Simulation summary

chalcopyrite lithium indium telluride by hybrid DFT (HSE06) -> computed band gap E_g 2.3 eV; vs experiment: band gap = 1.46 eV (chalcopyrite)